{"formula": "ZnCu3Mg2", "sg": "R-3m", "xc": "MACE-MPA-0 (machine-learned potential)", "K0 [GPa]": 81}